[LAK on r2SCAN geometries] amorphous In-Ga oxide (In:Ga = 2:1), O atom (bonded to 3 In and 1 Ga; 3.99 Å from the defect) (the higher in coupling of 2 such) at interstitial H (charge -1; as H on metal; nearest metals Ga at 1.6 Å, In at 2.5 Å, In at 2.8 Å, In at 3.0 Å and Ga at 3.2 Å) (remark: such values missed their lab check; a learned potential made the glass; usually not the lowest form at this charge): ¹⁷O QCC (C_Q) = 3.18 MHz
[DFT (r2SCAN)] amorphous multicomponent oxide with In, Ga and Zn cations in a mole ratio of 4:1:1, O atom (bonded to 3 In; 3.04 Å from the defect) at an O vacancy with one H 4.0 Å away (charge -1; as H on metal; the missing O was bonded to 4 In; the metals nearest to the vacant site are In at 1.7 Å, In at 1.9 Å, In at 2.0 Å, Zn at 3.7 Å and Ga at 3.8 Å) (remark: such values missed their lab check; a learned potential made the glass; metals trap two of the electrons, and in HSE06 such forms are almost never as stable as charge +1): ¹⁷O QCC (C_Q) = 5.64 MHz, quadrupolar asymmetry parameter ηQ = 0.23
[LAK on r2SCAN geometries] amorphous gallium zinc oxide with an atomic Ga:Zn ratio of 1:1, O atom (bonded to 1 Ga and 3 Zn at 1.87 to 2.11 Å), non-defective cell, melt-quench realization 7 (remark: such values missed their lab check; a learned potential made the glass): ¹⁷O QCC (C_Q) = 2.16 MHz
[DFT (r2SCAN)] amorphous gallium zinc oxide with an atomic Ga:Zn ratio of 2:1, O atom (bonded to 2 Ga and 1 Zn; 2.18 Å from the defect) at interstitial H (charge +1; as a hydroxyl; nearest metals Zn at 2.3 Å, Ga at 2.4 Å, Zn at 2.8 Å, Ga at 3.0 Å and Ga at 3.1 Å) (remark: such values missed their lab check; a learned potential made the glass; the sign means little, as η is near 1): ¹⁷O QCC (C_Q) = -4.32 MHz, quadrupolar asymmetry parameter ηQ = 1
[DFT (r2SCAN)] amorphous multicomponent oxide with In, Ga and Zn cations in a mole ratio of 3:1:1, O atom (bonded to 2 In, 1 Ga and 1 Zn; 2.64 Å from the defect) at an O vacancy with one H 2.9 Å away (charge -1; as H on metal; the missing O was bonded to 2 In, 1 Ga and 1 Zn; the metals nearest to the vacant site are In at 1.4 Å, Ga at 1.7 Å, In at 2.5 Å, Zn at 2.5 Å and In at 3.6 Å) (remark: such values missed their lab check; a learned potential made the glass; metals trap two of the electrons, and in HSE06 such forms are almost never as stable as charge +1): ¹⁷O QCC (C_Q) = -2.93 MHz, quadrupolar asymmetry parameter ηQ = 0.52
[r2SCAN with semicore states] amorphous multicomponent oxide with In, Ga and Zn cations in a mole ratio of 3:2:1, O atom (bonded to 2 In and 1 Ga at 1.84 to 2.20 Å), non-defective cell, melt-quench realization 3 (remark: such values missed their lab check; a learned potential made the glass): ¹⁷O QCC (C_Q) = 5.76 MHz
[LAK on r2SCAN geometries] amorphous indium zinc oxide with an atomic In:Zn ratio of 5:1, O atom (bonded to 2 In and 2 Zn at 2.09 to 2.17 Å), non-defective cell, melt-quench realization 3 (remark: such values missed their lab check; a learned potential made the glass): ¹⁷O QCC (C_Q) = 2.89 MHz
[r2SCAN with semicore states] amorphous indium zinc oxide with an atomic In:Zn ratio of 1:5, O atom (bonded to 4 Zn at 1.87 to 2.19 Å), non-defective cell, melt-quench realization 6 (remark: such values missed their lab check; a learned potential made the glass): ¹⁷O QCC (C_Q) = 3.11 MHz
[LAK on r2SCAN geometries] amorphous In-Ga-Zn oxide (In:Ga:Zn = 1:3:2), O atom (bonded to 1 In and 2 Ga; 2.91 Å from the defect) at an O vacancy holding one H (charge +1; as H on metal; the missing O was bonded to 2 Ga and 1 Zn; nearest metals Ga at 1.8 Å, Ga at 1.9 Å, Zn at 2.2 Å, Ga at 2.9 Å and Zn at 3.4 Å) (remark: such values missed their lab check; a learned potential made the glass): ¹⁷O QCC (C_Q) = 4.29 MHz
[DFT (r2SCAN)] a-InGaZnO4 obtained at a quenching rate of 3 K ps⁻¹, O atom (bonded to 1 Ga and 3 Zn; 4.00 Å from the defect) at an O vacancy (charge 0; the missing O was bonded to 2 In and 2 Zn; nearest metals In at 1.9 Å, In at 1.9 Å, Zn at 2.2 Å, Zn at 2.3 Å and Ga at 3.4 Å) (remark: such values missed their lab check; a learned potential made the glass): ¹⁷O QCC (C_Q) = 3.06 MHz, quadrupolar asymmetry parameter ηQ = 0.59
[HSE06 on r2SCAN geometries] amorphous In-Ga oxide (In:Ga = 1:2), O atom (bonded to 2 In and 1 Ga; 2.90 Å from the defect) at interstitial H (charge +1; as a hydroxyl; nearest metals Ga at 2.2 Å, Ga at 2.4 Å, Ga at 2.5 Å, In at 2.9 Å and Ga at 3.3 Å) (remark: such values missed their lab check; a learned potential made the glass): ¹⁷O QCC (C_Q) = 6.22 MHz
[HSE06 on r2SCAN geometries] amorphous In-Zn oxide (In:Zn = 2:1), O atom (bonded to 2 In and 2 Zn; 3.15 Å from the defect) at interstitial H (charge -1; as H on metal; nearest metals In at 1.8 Å, In at 1.9 Å, Zn at 2.9 Å, In at 3.0 Å and In at 3.2 Å) (remark: such values missed their lab check; a learned potential made the glass; usually not the lowest form at this charge): ¹⁷O QCC (C_Q) = -2.43 MHz
[HSE06 on r2SCAN geometries] amorphous indium gallium oxide with an atomic In:Ga ratio of 1:5, O atom (bonded to 1 In and 2 Ga; 2.85 Å from the defect) (the higher in coupling of 2 such) at an O vacancy holding two H (charge +2; as one H on metal and a hydroxyl; the missing O was bonded to 3 Ga; nearest metals Ga at 1.9 Å, Ga at 1.9 Å, Ga at 3.1 Å, Ga at 3.8 Å and Ga at 3.9 Å) (remark: such values missed their lab check; a learned potential made the glass): ¹⁷O QCC (C_Q) = 7.17 MHz
[HSE06 on r2SCAN geometries] amorphous indium gallium oxide with an atomic In:Ga ratio of 1:1, O atom (bonded to 3 In and 1 Ga; 3.02 Å from the defect) at an O vacancy (charge +2; the missing O was bonded to 2 In and 1 Ga; nearest metals In at 1.9 Å, In at 2.3 Å, Ga at 2.6 Å, Ga at 3.1 Å and In at 3.2 Å) (remark: such values missed their lab check; a learned potential made the glass): ¹⁷O QCC (C_Q) = 3.08 MHz
[LAK on r2SCAN geometries] amorphous In-Ga-Zn oxide (In:Ga:Zn = 1:4:1), O atom (bonded to 1 In and 2 Ga; 3.71 Å from the defect) at interstitial H (charge -1; as a hydroxyl; nearest metals Ga at 2.5 Å, Zn at 2.7 Å, In at 2.7 Å, Ga at 3.0 Å and In at 3.0 Å) (remark: such values missed their lab check; a learned potential made the glass; it may ionize in a larger cell; metals trap two of the electrons, and in HSE06 such forms are almost never as stable as charge +1; includes a lasting rearrangement of the glass): ¹⁷O QCC (C_Q) = 4.83 MHz
[r2SCAN with semicore states] amorphous In-Ga-Zn oxide (In:Ga:Zn = 2:3:1), O atom (bonded to 1 In, 1 Ga and 1 Zn at 1.83 to 2.09 Å), defect-free, quenched sample 6 (remark: such values missed their lab check; a learned potential made the glass): ¹⁷O QCC (C_Q) = 4.48 MHz
[LAK on r2SCAN geometries] Ga2O3 (amorphous), O atom (bonded to 3 Ga at 1.84 to 2.00 Å) (the lower in coupling of 2 such), non-defective cell, melt-quench realization 8 (remark: such values missed their lab check; a learned potential made the glass; the sign means little, as η is near 1): ¹⁷O QCC (C_Q) = 4.90 MHz
[LAK on r2SCAN geometries] amorphous indium zinc oxide with an atomic In:Zn ratio of 1:3, O atom (bonded to 2 In and 2 Zn; 3.65 Å from the defect) at an O vacancy with one H 3.7 Å away (charge -1; as H on metal; the missing O was bonded to 4 Zn; the metals nearest to the vacant site are Zn at 1.3 Å, Zn at 1.7 Å, Zn at 1.7 Å, Zn at 2.8 Å and In at 3.3 Å) (remark: such values missed their lab check; a learned potential made the glass; it may ionize in a larger cell; metals trap two of the electrons, and in HSE06 such forms are almost never as stable as charge +1; includes a lasting rearrangement of the glass): ¹⁷O QCC (C_Q) = -1.60 MHz
[r2SCAN with semicore states] amorphous multicomponent oxide with In, Ga and Zn cations in a mole ratio of 5:1:6, O atom (bonded to 2 In and 2 Zn at 1.98 to 2.52 Å), non-defective cell, melt-quench realization 7 (remark: such values missed their lab check; a learned potential made the glass): ¹⁷O QCC (C_Q) = 3.24 MHz
[HSE06 on r2SCAN geometries] amorphous multicomponent oxide with In, Ga and Zn cations in a mole ratio of 2:1:3, O atom (bonded to 1 In, 1 Ga and 1 Zn; 3.25 Å from the defect) at interstitial H (charge -1; as H on metal; nearest metals Zn at 1.6 Å, In at 1.9 Å, Zn at 2.4 Å, Zn at 2.5 Å and Ga at 2.9 Å) (remark: such values missed their lab check; a learned potential made the glass; usually not the lowest form at this charge): ¹⁷O QCC (C_Q) = 5.38 MHz
[r2SCAN with semicore states] amorphous multicomponent oxide with In, Ga and Zn cations in a mole ratio of 10:1:1, O atom (bonded to 1 In, 1 Ga and 1 Zn at 1.84 to 2.14 Å), non-defective cell, melt-quench realization 5 (remark: such values missed their lab check; a learned potential made the glass; the sign means little, as η is near 1): ¹⁷O QCC (C_Q) = 3.65 MHz
[HSE06 on r2SCAN geometries] amorphous In-Ga oxide (In:Ga = 3:1), O atom (bonded to 4 In; 2.93 Å from the defect) at interstitial H (charge -1; as H on metal; nearest metals In at 1.8 Å, In at 1.9 Å, In at 3.0 Å, In at 3.1 Å and In at 3.1 Å) (remark: such values missed their lab check; a learned potential made the glass; usually not the lowest form at this charge): ¹⁷O QCC (C_Q) = -1.96 MHz
[DFT (r2SCAN)] amorphous Ga-Zn oxide (Ga:Zn = 5:1), O atom (bonded to 3 Ga; 3.26 Å from the defect) at an O vacancy (charge +2; the missing O was bonded to 2 Ga and 1 Zn; nearest metals Ga at 1.8 Å, Zn at 2.4 Å, Ga at 2.5 Å, Ga at 3.2 Å and Ga at 3.5 Å) (remark: such values missed their lab check; a learned potential made the glass): ¹⁷O QCC (C_Q) = 5.31 MHz, quadrupolar asymmetry parameter ηQ = 0.40
[DFT (r2SCAN)] amorphous In-Ga-Zn oxide (In:Ga:Zn = 5:1:3), O atom (bonded to 1 In and 3 Zn; 2.95 Å from the defect) at an O vacancy holding two H (charge +2; as one H on metal and a hydroxyl; the missing O was bonded to 2 In, 1 Ga and 1 Zn; nearest metals In at 2.2 Å, Zn at 2.2 Å, In at 2.3 Å, Ga at 2.3 Å and In at 3.4 Å) (remark: such values missed their lab check; a learned potential made the glass): ¹⁷O QCC (C_Q) = 1.48 MHz, quadrupolar asymmetry parameter ηQ = 0.85